With PBEsol, we obtain for CHN5O3 (space group Cc) (remark: doubtful: it includes the strain energy of another functional's geometry) a formation enthalpy of -0.03 eV/atom. With r2SCAN, we obtain for Cr3W2 (space group C2/m) a formation enthalpy of 0.25 eV/atom. With r2SCAN, we obtain for Ca2PdGa3Al4 (space group P-4m2) a formation enthalpy of -0.50 eV/atom. With mBEEF, we obtain for Zr2NiPd (space group Pmc2_1) (remark: doubtful: it includes the strain energy of another functional's geometry) a formation enthalpy of -0.62 eV/atom. With PBEsol, we obtain for Co2BC (space group P-6m2) a formation enthalpy of 0.17 eV/atom. With MS-PBEl, we obtain for TaNbCN (space group Cm) (remark: doubtful: it includes the strain energy of another functional's geometry) a formation enthalpy of -0.74 eV/atom. Calculations on VMoNi8 (space group Pmmm) with r2SCAN yield a formation enthalpy of -0.02 eV/atom. Calculations on AuSnBi (space group P-43m) with r2SCAN yield a formation enthalpy of 0.01 eV/atom. Calculations on Fe3CoPd4 (space group P4/mmm) with SevenNet-l3i5 (machine-learned potential) yield a formation enthalpy of -0.05 eV/atom. Calculations on Ti3S5Se (space group R3) with TPSS (remark: doubtful: it includes the strain energy of another functional's geometry) yield a formation enthalpy of -1.30 eV/atom. With rev-vdW-DF2, we obtain for Sc2Rh4ZnSn (space group R-3m) (remark: doubtful: it includes the strain energy of another functional's geometry) a formation enthalpy of -0.80 eV/atom. With HSE06, we obtain for BaPbIrGe2 (space group I4mm) a formation enthalpy of -0.46 eV/atom. Calculations on Pt8Ag (space group I4/mmm) with SevenNet-0 (machine-learned potential) yield a formation enthalpy of 0.06 eV/atom. Calculations on YGa12 (space group Fm-3m) with PET-MAD-S 1.6 (machine-learned potential) yield a formation enthalpy of 0.00 eV/atom. Calculations on Ag7Cu2 (space group I4/mmm) with PET-OMat-S (machine-learned potential) yield a formation enthalpy of 0.05 eV/atom. With RPA@PBEsol, we obtain for TiWMn4 (space group F-43m) (remark: doubtful: it includes the strain energy of another functional's geometry) a formation enthalpy of -0.12 eV/atom.